In2AsP [P4/mmm] (3 + 3 superlattice) was studied in DFT-r2SCAN, where its B_0 equals 78 GPa. Within DFT (LDA), ScPd [Pm-3m] is found to have a D(E) averaged from about 0.4 eV below to about 0.4 eV above E_F of 0.730 states/eV per atom.